First-principles data

pristine α-Al2O3(0001), reaction AlCl3(py)* + pyridine(g) → AlCl3(py)2* (py = pyridine) at a top Al atom (originally bonded to 3 O), 1.37 nm² cell; ωB97M-V//r²SCAN+rVV10 (remark: not checked against measurements; a state may be metastable; crowded by its periodic images); ΔE_uptake of the ligand: -0.80 eV
fluorinated (-111) facet of m-ZrO2 carrying 18.0 F per square nanometre, reaction Zr* + F* + Hacac(g) → Zr(acac)* + HF(g) at a top Zr atom (originally bonded to 6 F; already out on the surface, 6.4 Å from its lattice site), in a rebuilt form of the surface, 1.33 nm² cell; rev-vdW-DF2//r²SCAN+rVV10 (remark: not checked against measurements; includes a rearrangement of the surface; the surface has many rebuilt forms, and lower ones may exist; the surface is metastable, as it has a lower form); ΔE_uptake of the ligand: -0.74 eV
HfF4(100) with one added HfF4 unit, reaction HfI* + F* + SiI4(g) → HfI2* + SiFI3(g) at the added Hf atom (originally bonded to 6 F), 1.52 nm² cell; RPBE//r²SCAN+rVV10 (remark: not checked against measurements); ΔE_uptake of the ligand: 0.06 eV
LaF3(0001), reaction La(OiPr)2* + F* + iPrOH(g) → La(OiPr)3* + HF(g) at a top La atom (originally bonded to 9 F), 1.33 nm² cell; rev-vdW-DF2//r²SCAN+rVV10 (remark: not checked against measurements); ΔE_uptake of the ligand: 0.46 eV
bare rutile TiO2(110), reaction Ti(SCH3)* + CH3SH(g) → Ti(SCH3)2* + H* (on O) at a top Ti atom (originally bonded to 5 O), 1.15 nm² cell; RPBE//r²SCAN+rVV10 (remark: not checked against measurements; a state may be metastable; sensitive to the slab's thickness); ΔE_uptake of the ligand: 0.74 eV
β-PbF2(111), reaction Pb* + F* + HNMe2(g) → Pb(NMe2)* + HF(g) at a top Pb atom (originally bonded to 7 F), 1.35 nm² cell; RPBE//r²SCAN+rVV10 (remark: not checked against measurements; may include a rearrangement of the surface); ΔE_uptake of the ligand: 2.34 eV
ZnF2(110) with one added ZnF2 unit, reaction Zn(OCH3)* + F* + Si(CH3)3(OCH3)(g) → Zn(OCH3)2* + SiF(CH3)3(g) at the added Zn atom (originally bonded to 5 F), 1.65 nm² cell; HSE06-D3(BJ)//r²SCAN+rVV10 (remark: not checked against measurements); ΔE_uptake of the ligand: -0.36 eV
bare (111) facet of bixbyite-structured Sc2O3, reaction Sc(Me2amd)2* + H(Me2amd)(g) → Sc(Me2amd)3* + H* (on O) (Me2amd = N,N'-dimethylacetamidinate) at a top Sc atom (originally bonded to 5 O), 1.67 nm² cell; rev-vdW-DF2//r²SCAN+rVV10 (remark: not checked against measurements; a state may be metastable); ΔE_uptake of the ligand: -0.06 eV
CuCl(110), reaction Cu* + THF(g) → Cu(THF)* at a top Cu atom (originally bonded to 3 Cl), 1.60 nm² cell; RPBE//r²SCAN+rVV10 (remark: not checked against measurements; the whole slab distorted, so it may not be the real surface); ΔE_uptake of the ligand: 0.31 eV
fivefold site of GaF3(01-12), reaction Ga(acnac)* + F* + Hacnac(g) → Ga(acnac)2* + HF(g) (acnac = 4-iminopent-2-en-2-olate) at a top Ga atom (originally bonded to 5 F), 2.01 nm² cell; ωB97M-V//r²SCAN+rVV10 (remark: not checked against measurements; a state may be metastable); ΔE_uptake of the ligand: 0.14 eV
amorphous SiO2 with 1.4 free OH per nm², reaction Si(CF3COO)2* + CF3COOH(g) → Si(CF3COO)3* + H* (on O) at a top Si atom (originally bonded to 4 O), 1.45 nm² cell; rev-vdW-DF2//r²SCAN+rVV10 (remark: not checked against measurements; a state may be metastable; another Si also takes a fifth neighbour, which the equation doesn't show; one patch of a glass that a learned potential made; the site is in a strained three-membered ring; the surface is metastable, as it has a lower form); ΔE_uptake of the ligand: -0.29 eV
fluorinated bixbyite Y2O3(111), with 3.1 F per nm², reaction Y* + pyridine(g) → Y(py)* (py = pyridine) at a top Y atom (originally bonded to 3 O and 3 F), 1.94 nm² cell; RPBE//r²SCAN+rVV10 (remark: not checked against measurements; a state may be metastable); ΔE_uptake of the ligand: 0.05 eV
SrF2(111) facet, reaction Sr* + F* + SiBr4(g) → SrBr* + SiFBr3(g) at a top Sr atom (originally bonded to 7 F), 1.29 nm² cell; rev-vdW-DF2//r²SCAN+rVV10 (remark: not checked against measurements); ΔE_uptake of the ligand: -0.67 eV
β-Si3N4(0001) slab whose surface carries 6.0 F atoms and 6.0 NH species per nm², reaction Si* + F* + CH3SH(g) → Si(SCH3)* + HF(g) at a top Si atom (originally bonded to 3 N and 1 F), 1.50 nm² cell; ωB97M-V//r²SCAN+rVV10 (remark: not checked against measurements); ΔE_uptake of the ligand: 0.91 eV
YF3(010) facet, reaction YI* + F* + SiI4(g) → YI2* + SiFI3(g) at a top Y atom (originally bonded to 8 F), 1.66 nm² cell; HSE06-D3(BJ)//r²SCAN+rVV10 (remark: not checked against measurements); ΔE_uptake of the ligand: -0.43 eV
BaF2(111) facet, reaction Ba(CH3)* + F* + Al(CH3)3(g) → Ba(CH3)2* + AlF(CH3)2(g) at a top Ba atom (originally bonded to 7 F), 1.48 nm² cell; r²SCAN+rVV10 (remark: not checked against measurements); ΔE_uptake of the ligand: 1.02 eV
α-PdCl2(110), reaction Pd(PEt3)* + PEt3(g) → Pd(PEt3)2* at a top Pd atom (originally bonded to 4 Cl), 1.55 nm² cell; rev-vdW-DF2//r²SCAN+rVV10 (remark: not checked against measurements); ΔE_uptake of the ligand: -1.80 eV
NiCl2(10-14) with one added NiCl2 unit, reaction NiBr* + Cl* + HBr(g) → NiBr2* + HCl(g) at the added Ni atom (originally bonded to 4 Cl), 1.44 nm² cell; HSE06-D3(BJ)//r²SCAN+rVV10 (remark: not checked against measurements); ΔE_uptake of the ligand: -0.16 eV
fluorine-terminated rutile SnO2(110) at 9.3 F nm⁻², reaction Sn(acnac)* + F* + Hacnac(g) → Sn(acnac)2* + HF(g) (acnac = 4-iminopent-2-en-2-olate) at a top Sn atom (originally bonded to 5 O and 1 F), 1.29 nm² cell; RPBE//r²SCAN+rVV10 (remark: not checked against measurements; a state may be metastable; crowded by its periodic images; sensitive to the slab's thickness); ΔE_uptake of the ligand: 1.00 eV
CuBr(110) facet, reaction Cu(CO)* + CO(g) → Cu(CO)2* at a top Cu atom (originally bonded to 3 Br), 1.78 nm² cell; RPBE//r²SCAN+rVV10 (remark: not checked against measurements; a state may be metastable; the whole slab distorted, so it may not be the real surface); ΔE_uptake of the ligand: -0.37 eV
α-AlF3 (11-20), reaction Al(NMe2)* + F* + HNMe2(g) → Al(NMe2)2* + HF(g) at a top Al atom (originally bonded to 5 F), 1.39 nm² cell; RPBE//r²SCAN+rVV10 (remark: not checked against measurements; a state may be metastable); ΔE_uptake of the ligand: 1.69 eV
surface-fluorinated bixbyite In2O3(111) (F coverage: 3.4 atoms/nm²), reaction In(tfac)2* + F* + Htfac(g) → In(tfac)3* + HF(g) (tfac = trifluoroacetylacetonate) at a top In atom (originally bonded to 3 O and 3 F), 1.78 nm² cell; r²SCAN+rVV10 (remark: not checked against measurements; a state may be metastable); ΔE_uptake of the ligand: 1.58 eV
fluorinated β-Ga2O3(010) with 11.6×10¹⁴ F/cm², reaction Ga(NH2)* + F* + NH3(g) → Ga(NH2)2* + HF(g) at a top Ga atom (originally bonded to 3 F and 2 O), 1.37 nm² cell; ωB97M-V//r²SCAN+rVV10 (remark: not checked against measurements; the surface is metastable, as it has a lower form); ΔE_uptake of the ligand: -0.10 eV
Ni(111) with an adatom, reaction Ni(CO)2* + CO(g) → Ni(CO)3* at the added Ni atom (originally bonded to 3 Ni), 1.30 nm² cell; rev-vdW-DF2//r²SCAN+rVV10 (remark: not checked against measurements; a ligand lies nearer to the terrace than to the adatom; a state may be metastable); ΔE_uptake of the ligand: -1.61 eV
β-ZrF4(100) with one added ZrF4 unit, reaction Zr(N2H4)* + N2H4(g) → Zr(N2H4)2* at the added Zr atom (originally bonded to 6 F), 1.54 nm² cell; r²SCAN+rVV10 (remark: not checked against measurements; a state may be metastable); ΔE_uptake of the ligand: -1.44 eV
MnCl2(10-14) facet, reaction Mn* + Cl* + CH3OH(g) → Mn(OCH3)* + HCl(g) at a top Mn atom (originally bonded to 5 Cl), 1.58 nm² cell; ωB97M-V//r²SCAN+rVV10 (remark: not checked against measurements); ΔE_uptake of the ligand: 0.46 eV
fivefold site of FeF3(01-12), reaction Fe* + F* + HBr(g) → FeBr* + HF(g) at a top Fe atom (originally bonded to 5 F), 1.33 nm² cell; rev-vdW-DF2//r²SCAN+rVV10 (remark: not checked against measurements; a state may be metastable); ΔE_uptake of the ligand: -0.24 eV
chlorinated (-111)-oriented slab of monoclinic HfO2 with 9.2 × 10¹⁴ chlorine atoms per cm², reaction Hf(dmae)2* + Cl* + Hdmae(g) → Hf(dmae)3* + HCl(g) (dmae = 2-dimethylaminoethoxide) at a top Hf atom (originally bonded to 4 O and 3 Cl), 1.31 nm² cell; HSE06-D3(BJ)//r²SCAN+rVV10 (remark: not checked against measurements; includes the strain of a crowded layer; may include a rearrangement of the surface); ΔE_uptake of the ligand: 0.02 eV
amorphous HfOF2, reaction Hf(py)* + pyridine(g) → Hf(py)2* (py = pyridine) at a top Hf atom (originally bonded to 6 F), 1.39 nm² cell; r²SCAN+rVV10 (remark: not checked against measurements; a state may be metastable; one site of one small amorphous model); ΔE_uptake of the ligand: -1.86 eV
InF3(01-12) facet, reaction In* + F* + CH3SH(g) → In(SCH3)* + HF(g) at a top In atom (originally bonded to 6 F), 1.17 nm² cell; r²SCAN+rVV10 (remark: not checked against measurements); ΔE_uptake of the ligand: -0.31 eV
LaCl3(10-10) facet, reaction La* + Cl* + NH3(g) → La(NH2)* + HCl(g) at a top La atom (originally bonded to 8 Cl), 1.96 nm² cell; HSE06-D3(BJ)//r²SCAN+rVV10 (remark: not checked against measurements); ΔE_uptake of the ligand: 1.27 eV
GaN(0001) with F:Ga(top) = 3:4, reaction Ga* + F* + SiH4(g) → GaH* + SiH3F(g) at a top Ga atom (originally bonded to 3 N and 3 F), 1.40 nm² cell; ωB97M-V//r²SCAN+rVV10 (remark: not checked against measurements; the polar slab has an unscreened field); ΔE_uptake of the ligand: -0.23 eV